First-principles data

| Compound | Symmetry | System | Theory | Remark | Result |
|---|---|---|---|---|---|
| C | Fd-3m | Cr on C's site, charge -1, spin 1/2, about D2d symmetry, nucleus: C with 4 C at 1.53 to 1.55 Å, 3.91 Å from the atom with the most spin, mean of 4 alike | r2SCAN on HSE06 geometries | in a test radical the isotropic part was over 25% off the all-electron value | isotropic ¹³C hyperfine coupling a 1.38 MHz; axial ¹³C hyperfine coupling b (A∥ = a + 2b) 0.48 MHz |
| 3C-SiC | F4̄3m | N–B defect pair (N_C–B_C), 3C polytype, charge +1, spin 1/2, about Cs symmetry, nucleus: C with 4 Si at 1.89 to 1.90 Å, 3.07 Å from the atom with the most spin, mean of 2 alike | PBEsol on HSE06 geometries | - | isotropic ¹³C hyperfine coupling a 10.9 MHz; axial ¹³C hyperfine coupling b (A∥ = a + 2b) 7.47 MHz; net spin on the atom (in its Voronoi cell) 0.071 electrons |